First-principles data

| Formula | Space group | Case | Theory | Remark | Mean electron effective mass [electron masses] |
|---|---|---|---|---|---|
| Na₂LiCoH₆ | P3̄m1 | - | r²SCAN+rVV10 | - | 0.71 |
| HgP₂ | Pna2₁ | - | DFT (r2SCAN) | doubtful | 0.24 |
| SnZnSSe | R3m | two-dimensional (2D) nanosheet, 3 monolayers | rev-vdW-DF2 | - | 0.46 |
| H₄NI | P4/nmm | - | HSE06+D3 | - | 0.31 |
| Cs2Tl3IBr4 | Cm | - | DFT (r2SCAN) | - | 0.88 |
| Cu₄C₄N₄SeS₃ | R3m | - | HISS+SOC | - | 0.50 |
| Pb2HgS3 | C2/m | - | DFT (r2SCAN) | - | 0.20 |
| CsIBr₂ | R3̄m | - | hybrid DFT (HSE06) | - | 0.78 |
| SrPtPoO₆ | P312 | - | DFT (r2SCAN) | - | 1.03 |
| Li2RaGeSe4 | I-42m | - | DFT (r2SCAN) | - | 0.42 |
| CaAlSiN₃ | P2₁ | - | DFT (r2SCAN) | - | 1.12 |
| Sc₄Te₅Se | C2 | - | AM05 | doubtful | 1.16 |
| SrInGaO4 | Imma | - | SOGGA11 | - | 0.37 |
| Al₅As₃Sb₂ | Imm2 | - | optPBE-vdW | - | 0.35 |
| ScInW₂O₈ | P3̄m1 | - | DFT (PBEsol) | - | 1.17 |
| CsCrTe₂ | R3̄m | - | HSEsol | - | 0.27 |
| Al₂SSe₂ | Imm2 | - | DFT (r2SCAN) | - | 0.38 |
| Sr₂ZnO₂I₂ | I4/mmm | two-dimensional (2D) nanosheet, 2 monolayers | HISS+SOC | - | 0.40 |
| Ca₂HfPbO₆ | P2₁/c | - | DFT (PBEsol) | - | 0.57 |
| Ca4MnHgO6 | C2/m | - | BLYP+U | - | 0.48 |
| KBaSb | F4̄3m | - | LAK | doubtful | 1.42 |
| C3Sn3Si2 | Cm | - | hybrid DFT (HSE06) | - | 0.31 |
| Cs₃SbTe₃ | R3m | - | DFT (r2SCAN) | - | 0.51 |
| Pb₃Sn₂SeTe₄ | I4/mmm | - | HISS | - | 0.17 |
| CdHgZn2S3Se | Cm | - | SOGGA11 | - | 0.16 |
| KRbCdSiS4 | I222 | - | DFT (PBEsol) | - | 0.33 |
| Cu₂CdSiTe₃S | Pc | - | DFT (r2SCAN) | - | 0.13 |
| MgBeSi2As2P2 | C2 | - | DFT (r2SCAN) | - | 0.38 |
| W₃MoS₈ | Pm | - | r²SCAN+D3(BJ) | doubtful | 0.62 |
| Na₂InGaS₄ | I4̄ | - | PBEsol+D3 | - | 0.32 |
| Mg₂Cd₃Se₄Te | Cm | - | DFT (PBEsol) | - | 0.10 |
| HgPb₂Br₄ | C2/m | - | DFT-LDA | - | 0.23 |